Computed values

| Formula | Symmetry | Method | Result |
|---|---|---|---|
| orthorhombic Ag2CdGeS4 | Pna21 | r2SCAN + SOC | valence spin splitting 0.00 meV; conduction spin splitting 0.00 meV |
| SrMgPaN3 | P21/m | r2SCAN + SOC | valence spin splitting 0.00 meV; valence spin splitting coefficient α 0.00 eV Å; conduction spin splitting 0.00 meV; conduction spin splitting coefficient α 0.00 eV Å |
| Li4Ce3Se8 | R-3m | r2SCAN + SOC | valence spin splitting 0.00 meV; valence spin splitting coefficient α 0.00 eV Å; conduction spin splitting 0.00 meV; conduction spin splitting coefficient α 0.00 eV Å |
| tetragonal silver zinc vanadium oxide AgZnVO4 | I-4 | r2SCAN + SOC | valence spin splitting 77 meV; conduction spin splitting 0.00 meV |
| alpha-Zr2N2S | - | r2SCAN + SOC | valence spin splitting 0.00 meV; valence spin splitting coefficient α 0.00 eV Å; conduction spin splitting 0.00 meV; conduction spin splitting coefficient α 0.00 eV Å |
| rhombohedral bismuth tin sulfide Bi2SnS4 | R-3m | r2SCAN + SOC | valence spin splitting 0.00 meV; valence spin splitting coefficient α 0.00 eV Å; conduction spin splitting 0.00 meV; conduction spin splitting coefficient α 0.00 eV Å |
| triclinic Ga2O(PO4) | P-1 | r2SCAN + SOC | valence spin splitting 0.00 meV; valence spin splitting coefficient α 0.00 eV Å; conduction spin splitting 0.00 meV; conduction spin splitting coefficient α 0.00 eV Å |
| monoclinic NH4V3O8 | P21/m | r2SCAN + SOC | valence spin splitting 0.00 meV; valence spin splitting coefficient α 0.00 eV Å; conduction spin splitting 0.00 meV; conduction spin splitting coefficient α 0.00 eV Å |
| orthorhombic lithium silver calcium bromide LiAgCaBr4 | Imma | r2SCAN + SOC | valence spin splitting 0.00 meV; valence spin splitting coefficient α 0.00 eV Å; conduction spin splitting 0.00 meV; conduction spin splitting coefficient α 0.00 eV Å |
| trigonal barium lanthanum molybdenum oxide Ba3La2MoO9 | P-3m1 | r2SCAN + SOC | valence spin splitting 0.00 meV; valence spin splitting coefficient α 0.00 eV Å; conduction spin splitting 0.00 meV; conduction spin splitting coefficient α 0.00 eV Å |
| trigonal rubidium silver beryllium fluoride Rb3AgBe2F8 | P-3m1 | r2SCAN + SOC | valence spin splitting 0.00 meV; valence spin splitting coefficient α 0.00 eV Å; conduction spin splitting 0.00 meV; conduction spin splitting coefficient α 0.00 eV Å |
| rhombohedral K2Zr3OF12 | R-3m | r2SCAN + SOC | valence spin splitting 0.00 meV; valence spin splitting coefficient α 0.00 eV Å; conduction spin splitting 0.00 meV; conduction spin splitting coefficient α 0.00 eV Å |